Calculated properties

| Formula | Space group | System | Method | Remark | Formation energy E_f [eV] |
|---|---|---|---|---|---|
| LaZrGe | I4/mmm, #139 | neutral Zr vacancy (V(Zr)), relative to the pure elements, supercell of 30 atoms | PET-OMAD-S (machine-learned potential) | - | 1.68 |
| CaB12Sn | Fm-3m | neutral Ca vacancy, 56-atom cell, from the pure elements | PET-OMAD-S (machine-learned potential) | - | 4.20 |
| Nb2PtSi2 | P4/mbm, #127 | neutral Si vacancy (V(Si)), relative to the pure elements, supercell of 30 atoms | rev-vdW-DF2 | doubtful: it includes the strain energy of another functional's geometry | 1.52 |
| Nb2V2CN3 | P3m1, #156 | neutral N self-interstitial (N(i)), relative to the pure elements, supercell of 32 atoms | PET-OMat-S (machine-learned potential) | - | 3.90 |
| La2Co3NiSi4 | P-4m2, #115 | neutral Co vacancy (V(Co)) (site 3 of 3), relative to the pure elements, supercell of 30 atoms | HSE06 | doubtful: it includes the strain energy of another functional's geometry | 1.69 |
| Sr2AlBiO6 | I4/m, #87 | neutral Sr vacancy (V(Sr)), relative to the pure elements, supercell of 30 atoms | PBEsol | - | 9.21 |
| La2NiGa10 | I4/mmm, #139 | neutral Ga vacancy (V(Ga)) (site 3 of 4), relative to the pure elements, supercell of 26 atoms | r2SCAN | - | 0.85 |
| rock-salt YP | Fm-3m | neutral Y interstitial, 32-atom cell, Y-rich | PET-MAD-S 1.6 (machine-learned potential) | - | 4.11 |
| Mo4NiCuAl10 | Pmmm, #47 | neutral Al vacancy (V(Al)) (next to 6 Al, 2 Cu and 4 Mo), relative to the pure elements, supercell of 32 atoms | optPBE-vdW | doubtful: it includes the strain energy of another functional's geometry | 2.70 |
| MgB | R-3m, #166 | neutral B self-interstitial (B(i)), 52-atom supercell, B-rich conditions | HSE06 | doubtful: it includes the strain energy of another functional's geometry | 2.08 |
| RbK2LaI6 | R3, #146 | neutral K vacancy (V(K)) (site 1 of 2), relative to the pure elements, supercell of 30 atoms | r2SCAN | - | 4.63 |
| Ti4SnTe8 | R-3m | neutral Ti vacancy (site 2 of 2), 26-atom cell, from the pure elements | PBEsol | doubtful | 3.11 |
| PdCu6 | R-3m, #166 | neutral Pd antisite on the Cu site (Pd(Cu)) (site 3 of 3), 28-atom supercell, Cu-rich conditions | PET-OMAD-S (machine-learned potential) | - | -0.19 |
| MgC5P2H16O9Cl2 | P-1, #2 | neutral C vacancy (V(C)) (site 3 of 5), relative to the pure elements, supercell of 70 atoms | LDA | doubtful: it includes the strain energy of another functional's geometry | 0.79 |
| Ga4NP2Sb | Pmm2, #25 | neutral Sb vacancy (V(Sb)), relative to the pure elements, supercell of 32 atoms | r2SCAN | - | 0.13 |
| AuCu2Zn | P4/mmm, #123 | neutral Cu vacancy (V(Cu)), relative to the pure elements, supercell of 32 atoms | PBEsol | - | 0.68 |